Simulation summary

LiAg₃Ir₂O₆ (space group C2/m, no. 12)
functional: DFT-HSE06
calculated bandgap: 0.85 eV

CaLaMgZn (space group P4mm)
functional: DFT-r2SCAN
CIELAB lightness L*: 83
color coordinate a*: 0.00
b* value: 1
chroma C*: 1

KScSiSe4 (space group P21/m)
functional: r2SCAN+rVV10
average electron effective mass: 1.30 m_e

MnTi(SO₄)₃ (space group R3c, no. 161)
functional: r2SCAN+U
avg. spin mag. moment per Mn (own + induced): 5 μB

VMnGaC (space group P3̄m1, no. 164)
functional: DFT-r2SCAN
G: 115 GPa
Young's modulus of elasticity: 283 GPa
ν: 0.23
crystallographic density Dx: 6.75 g cm⁻³
incompressibility K: 174 GPa
A^U: 0.06

LaFePdSb₂ (space group P2₁/m, no. 11)
functional: DFT-r2SCAN
volume per atom: 22.3 Å^3/atom

YPuAs2 (space group R-3m)
functional: DFT-r2SCAN
density of states at the Fermi energy: 0.087 per eV per atom

HfFe4Rh (space group F-43m)
functional: DFT-r2SCAN
spectral reflectance R(λ) at 450 nm: 53 %
spectral reflectance R(λ) at 550 nm: 61 %
spectral reflectance R(λ) at 633 nm: 65 %
spectral reflectance R(λ) at 650 nm: 65 %

Y₂ScPd₂ (space group P4/mbm, no. 127)
functional: DFT-r2SCAN
average QTAIM charge of Y: 1.57 e
average QTAIM charge of Sc: 0.92 e
average QTAIM charge of Pd: -2.03 e

Ba₃SnTeS₄ (space group Cmcm, no. 63)
functional: DFT-HSE06
calculated bandgap: 2.76 eV

NiFe2Cl8 (space group C2/m)
functional: DFT-HSE06
calculated Eg^dir: 3.34 eV

NaRh(CO₃)₂ (space group R3̄, no. 148)
functional: DFT-r2SCAN
stiffness matrix element C15: -3.0 GPa

Rb3Ca2CdF9 (space group P-3m1)
functional: r2SCAN shifted to the HSE06 gap
photon energy hν at the 1 per micron onset of direct absorption: 8.22 eV
calculated absorption onset energy minus bandgap: 0.71 eV
photon energy hν at the 10 per micron onset of direct absorption: 8.68 eV
direct contribution to the absorption coefficient at 589 nm: 0.00 per μm
ideal solar conversion efficiency of a 0.5 micron thick PV cell without phonon-assisted absorption: 0.0 %

Ba₃CrS₅ (space group P6₃/mcm, no. 193)
functional: r2SCAN+rVV10
Fermi-level DOS projected onto Ba 5d orbitals (per eV per Ba atom): 0.014
Fermi-level DOS projected onto Cr 3d orbitals (per eV per Cr atom): 0.009
Fermi-level DOS projected onto S 3p orbitals (per eV per S atom): 0.10

SnNbSe₂ (space group P6̄m2, no. 187)
functional: DFT-r2SCAN
imaginary dielectric function ε2 (interband only) at 0.5 eV: 25
imaginary dielectric function ε2 (interband only) at 0.75 eV: 11
imaginary dielectric function ε2 (interband only) at 1 eV: 13
imaginary dielectric function ε2 (interband only) at 1.25 eV: 8.6
imaginary dielectric function ε2 (interband only) at 1.5 eV: 12
imaginary dielectric function ε2 (interband only) at 2 eV: 11

Ca(PF6)F (space group P-1)
functional: DFT-r2SCAN
average QTAIM charge of Ca: 1.73 e
average QTAIM charge of P: 4.01 e
average QTAIM charge of F: -0.82 e

Na₂RhP₂ (space group P4/mbm, no. 127)
functional: DFT-r2SCAN
hyperbolic spectral bandwidth Δ(ħω): 0.08 eV
mean imaginary part of the interband dielectric function from 800 to 2500 nm: 3.8

Sc₃PtSn₃ (space group C2/m, no. 12)
functional: DFT-r2SCAN
spectral reflectance R(λ) at 450 nm: 46 %
spectral reflectance R(λ) at 550 nm: 48 %
spectral reflectance R(λ) at 633 nm: 47 %
spectral reflectance R(λ) at 650 nm: 47 %

CsGaAl2Cl8 (space group R-3)
functional: r2SCAN+rVV10 shifted to the HSE06 gap
photon energy hν at the 1 per micron onset of direct absorption: 5.45 eV
calculated absorption onset energy minus bandgap: 0.03 eV
photon energy hν at the 10 per micron onset of direct absorption: 5.74 eV
direct contribution to the absorption coefficient at 589 nm: 0.00 per μm
ideal solar conversion efficiency of a 0.5 micron thick PV cell without phonon-assisted absorption: 0.0 %

Cs2InI5 (space group I4mm)
functional: DFT-HSE06
calculated bandgap: 2.35 eV

Y₃Ir₂Sn₄ (space group C2/m, no. 12)
functional: DFT-r2SCAN
CIELAB lightness L*: 75
color coordinate a*: 0.00
b* value: 2
chroma C*: 2

FeRh8 (space group I4/mmm)
functional: DFT-r2SCAN
magnetization: 0.18 T
spin polarisation P(EF): 18 %

YAlIrO6 (space group P-31c)
functional: DFT-r2SCAN
Curie–Weiss θ: -337 K

Hg₂P₃Cl (space group C2/c, no. 15)
functional: DFT-r2SCAN
average QTAIM charge of Hg: 0.40 e
average QTAIM charge of P: -0.05 e
average QTAIM charge of Cl: -0.67 e